Computed values

NaCuMnTe2 in P3m1 | BEEF-vdW | ΔEf -0.4 eV atom⁻¹